DFT results

compound  case  method  remark  result
GaN (0001) bearing three Cl atoms for each four Ga atoms of the top layer  one impact of a neutral 25 eV Ar atom, incident normal to the surface, aimed at a point 0.1 Å from the highest Ga atom, on a line 1.78 Å from Cl 1.8 Å above the top and 1.85 Å from Cl 1.8 Å above the top, slab at 0 K, depths below the host's highest atom, with negative values above it  r2SCAN molecular dynamics  the total energy wasn't well conserved; one trajectory, not a mean  projectile kinetic energy at 41.8 fs 5.69 eV; projectile kinetic energy at 46.4 fs 4.73 eV; projectile kinetic energy at 138.4 fs 0.60 eV; projectile kinetic energy at 220.3 fs 1.39 eV; projectile kinetic energy at 270.8 fs 1.49 eV; projectile kinetic energy at 338.2 fs 1.58 eV
rearranged form of bare β-Si3N4(0001)  one impact of a neutral 15 eV Ar atom, incident along the normal, aimed at a point 0.1 Å from the highest Si atom, on a line that passes 0.10 Å from Si 0.6 Å below the top and 1.66 Å from N at the top, slab at 0 K, depths below the host's highest atom, negative above it  r2SCAN molecular dynamics  one trajectory, not a mean  projectile kinetic energy at 1.3 fs 15.02 eV; projectile kinetic energy at 8.9 fs 14.95 eV; projectile kinetic energy at 16.6 fs 14.23 eV; projectile kinetic energy at 24.8 fs 10.63 eV; projectile kinetic energy at 30.9 fs 3.75 eV; projectile kinetic energy at 47.2 fs 1.01 eV
bare monoclinic HfO<sub>2</sub>(-111) slab  one impact of a neutral 5 eV Cl atom, 0° off-normal, 0 K slab, initial line of flight 0.80 Å from O (z = 1.2 Å) and 1.59 Å from Hf (z = 1.2 Å), depth z positive into the slab from the outermost host atom  r2SCAN molecular dynamics  the total energy wasn't well conserved; one trajectory, not a mean  projectile kinetic energy at 83.7 fs 1.48 eV; projectile kinetic energy at 104.7 fs 1.62 eV; projectile kinetic energy at 146.4 fs 1.59 eV; projectile kinetic energy at 211.6 fs 1.18 eV; projectile kinetic energy at 322.6 fs 0.01 eV; projectile kinetic energy at 406.6 fs 0.34 eV
adsorbate-free Mo(110)  one impact of a neutral 50 eV Ar atom, perpendicular incidence, nominal impact point 0.1 Å from the midpoint of the top layer's widest interatomic gap, incidence axis 1.56 and 1.72 Å from Mo atoms in that layer, T<sub>s</sub> = 0 K, depth zero at the host's topmost atom and increasing into the bulk  r2SCAN molecular dynamics  one trajectory, not a mean  projectile kinetic energy at 27.9 fs 24.07 eV; projectile kinetic energy at 34.1 fs 17.50 eV; projectile kinetic energy at 38.5 fs 3.46 eV; projectile kinetic energy at 66.8 fs 1.48 eV; projectile kinetic energy at 123.9 fs 2.84 eV; projectile kinetic energy at 158.3 fs 3.04 eV
Si(100)-(2×1), with one H on each dimer atom, after adding 5.1 HF per nm²  one impact of a neutral 25 eV Ar atom, incidence: normal, impact parameters: 1.55 Å (F, 0.4 Å above origin) and 1.44 Å (Si, 0.5 Å below origin), slab temperature: 0 K, depth origin: topmost host atom, positive downward  r2SCAN molecular dynamics  one trajectory, not a mean  projectile kinetic energy at 32.3 fs 15.73 eV; projectile kinetic energy at 39.9 fs 12.43 eV; projectile kinetic energy at 93.1 fs 4.75 eV; projectile kinetic energy at 201.8 fs 1.21 eV; projectile kinetic energy at 327.3 fs 2.04 eV; projectile kinetic energy at 423.6 fs 2.16 eV
a-SiO<sub>2</sub> with an areal Si-CH<sub>3</sub> density of 4.1 per nm²  one impact of a neutral 25 eV Xe atom, incident along the normal, on a line that passes 0.98 Å from H 1.2 Å above the top and 1.54 Å from H 1.4 Å above the top, slab at 0 K, at the moment of the greatest force on the projectile  r2SCAN molecular dynamics  the total energy wasn't well conserved; one trajectory, not a mean; a learned potential made the glass  projectile KE 15.64 eV
adsorbate-free Cu(111)  one impact of a neutral 50 eV Ar atom, angle to normal: 75°, impact parameters: 1.76 Å and 1.16 Å (two top-layer Cu atoms), slab temperature: 0 K, depth origin: topmost host atom, positive downward  r2SCAN molecular dynamics  one trajectory, not a mean  projectile kinetic energy at 0.8 fs 50.03 eV; projectile kinetic energy at 5 fs 50.00 eV; projectile kinetic energy at 9.2 fs 49.97 eV; projectile kinetic energy at 13.4 fs 49.93 eV; projectile kinetic energy at 17.6 fs 49.88 eV; projectile kinetic energy at 21.8 fs 49.81 eV